Computed values

According to DD-r2SCAN, Ge on Si's site next to Hf on Si's site in β-Si3N4 in P63/m (in its lowest form at each charge) (remark: the pair may not be bound; its two charges lie on unlike sites or axes; not checked against measurements) has a transition level ε(2-/0) measured from the VBM of 5.01 eV, a pressure coefficient of ε(0/-2) − E_V of 1 meV/GPa and a pressure derivative of the (0/-2) level depth below the conduction-band minimum of 13 meV/GPa.
At the r2SCAN-D4//ωB97X-D3(BJ) level, the reactant complex of the gas-phase protolysis Rh(NH2)F5 + NH3 → Rh(NH2)2F4 + HF (doublet) (remark: not checked against measurements; spin-contaminated) shows a H_rel (298 K, separated reactants as zero) of -105.2 kJ/mol.
At the r²SCAN level, an O atom (bonded to 3 Ga; 3.65 Å from the defect) at an O vacancy holding one H (charge -1; as H on metal; the missing O was bonded to 3 Ga; nearest metals Ga at 1.6 Å, Ga at 1.9 Å, Ga at 2.1 Å, Ga at 3.2 Å and Ga at 3.4 Å) in Ga₂O₃ with an amorphous structure (remark: not checked against measurements; a learned potential made the glass; metals trap two of the electrons; without the cell's charged background, about 0.2 eV higher per unit of positive charge; with the core hole its sign may differ) shows an O 1s binding energy shift without final-state effects, relative to the O average in the defect-free film of 0.10 eV and an O 1s BE shift (initial state only, same atom, defective minus pristine) of 0.06 eV.
According to r²SCAN, a Zn atom (bonded to 4 O; 2.95 Å from the defect) at interstitial H (charge -1; as H on metal; nearest metals Zn at 1.6 Å, Ga at 2.6 Å, Zn at 2.7 Å, Zn at 3.0 Å and Ga at 3.0 Å) in amorphous Ga-Zn oxide (Ga:Zn = 1:5) (remark: such values missed their lab check; a learned potential made the glass; usually not the lowest form at this charge; includes a lasting rearrangement of the glass) has an electric quadrupole interaction constant C_Q(⁶⁷Zn) of -17.5 MHz and an asymmetry η_Q of the quadrupole coupling tensor of 0.72.
According to r2SCAN+rVV10 with HSE06 band edges, a Be atom occupying a Mo lattice site in 3R-molybdenum disulfide in No. 160 (remark: a lower state may be missing; such peaks were too low in GaN) has an emission peak energy for radiative hole capture in charge state -2 of 0.86 eV.
At the r2SCAN on HSE06 geometries level, Ca on Al's site next to Mg on Al's site in wurtzite AlN in P63mc (charge +1, spin 3/2, about Cs symmetry, nucleus: Ca with 5 N at 2.20 to 2.75 Å, part of the defect, 2.2 Å from the atom with the most spin) (remark: a state with opposed spins is lower; the ground state is unsure; the isotropic part lacks core polarization) shows an isotropic hyperfine coupling constant a_iso of ⁴³Ca of -17.4 MHz and an anisotropic ⁴³Ca hyperfine constant b (A∥ = a + 2b) of 2.44 MHz.
At the r²SCAN level, cubic InAs (indium arsenide) in No. 216 (under (110)[11̄0] shear, all other stress components relaxed) (remark: not checked against measurements; another distortion may set in much earlier) shows an engineering shear strain γ_m corresponding to the stress maximum of 42 %.
According to r²SCAN, (011) cleavage of orthorhombic PtSi (platinum silicide) in No. 62 (structure type: MnP, cell edges: b < a < c, plane spacing at cut: 1.03 Å, termination: Si (both sides)) (remark: in r2SCAN the structure is unstable, or nearly so, even before it's strained) has a traction at a rigid opening displacement of 1.4 Å of 8.06 GPa, a traction at a rigid opening displacement of 1.9 Å of 4.03 GPa, a traction at a rigid opening displacement of 2.6 Å of 1.68 GPa and a traction at a rigid opening displacement of 3.6 Å of 0.33 GPa.
At the rev-vdW-DF2 level, HCOOH* → HCOO* + H* on Ru(0001) at a DMBD precoverage of 1.3 nm⁻² (1.59 nm² cell, dmbd: 2,3-dimethylbutadiene) (remark: this method missed its lab check on clean surfaces' barriers; the clean surface's cell may differ in width) shows a transition-state destabilization relative to the clean surface, both energies referenced to the gas (positive = less stable) of -0.08 eV.
At the PBE0-D3(BJ)/SMD//B3LYP-D4 level, the aqueous cleavage of the Si-N bond of Si(NHSiH3)(NH2)2-NHSiH3 (a cluster model of silicon nitride) by HF with HCl (3 further explicit waters, etchant at 1 mol/L, its parts already together, an alternative to the lowest path found, associative path) (remark: this method missed its lab check; ωB97M-V's Si-N barriers are far below those from measured etch rates) shows a free energy of activation ΔG_act (25 °C, max. rise from reactants or any prior minimum) of 36.7 kJ/mol.
At the PBEsol level, Ta substituting for Al at the Σ3 (112)[1-10] symmetric tilt grain boundary in CsCl-type RhAl (one solute atom per 0.87 nm²) (remark: not checked against measurements) shows a Rice-Wang strengthening energy per solute atom (positive = strengthening, negative = embrittling), solute in its most stable site on either fracture surface of -0.26 eV.
According to r²SCAN, a Mn atom occupying an O lattice site in tetragonal IrO₂ (iridium oxide) in No. 136 (chemical potentials bounded by the elemental phases or spontaneous vacancy formation, competing compounds not considered) (remark: not checked against measurements) has a Mn impurity formation energy in the Ir-rich limit, referenced to bulk Mn of 2.30 eV and a Mn impurity formation energy in the O-rich limit, referenced to bulk Mn of 3.73 eV.
At the HSE06//r2SCAN+rVV10 level, an isolated Au adatom on monolayer WS₂ under 1.5% biaxial tensile strain (remark: the same calculation in r2SCAN+rVV10 missed its lab check on barriers) shows a hopping barrier along the easiest diffusion direction of 0.088 eV.
At the r2SCAN+rVV10 level, a monoclinic (P21/c) HfO₂ supercell with 6.25 La atoms per 100 cation sites and 1.56 compensating vacancies per 100 O sites, with the dopants filling consecutive cation planes stacked along [001] of the polar phase (no applied stress or strain, modeled with a Hf₃₀La₂O₆₃ cell) (remark: not checked against measurements) shows a polycrystalline bulk modulus in the Hill approximation of 168 GPa and a Hill-averaged shear modulus of 94 GPa.
According to HSE06 ΔSCF on HSE06+D3(BJ) geometries, an O atom (bonded to 1 H at 0.97 Å and 2 Hf at 2.10 to 2.19 Å; bonded to the added H; 1.0 Å into the amorphous HfO2 from the interface) at Cl on S's site with added H (charge +2; 0.6 Å into the monolayer MoS2 from the interface) in a stack of HfO₂ (amorphous) on MoS₂ (monolayer) (remark: atoms' shifts narrowly missed their lab check; one small model of the interface) has an E_B − ⟨E_B⟩ for O 1s (average taken inside the amorphous HfO₂ without the defect) of 1.69 eV.
At the BEEF-vdW on rev-vdW-DF2 geometries level, an ordered monolayer of the carboxylic acid C12H25NO2 (R-COOH → RCOO* + ½ H2, R = 11-aminoundecyl) on clean W(110) (1-molecule cell, 4.72 molecules/nm²) (remark: not checked against measurements) shows a Φ_bare of 5.07 eV.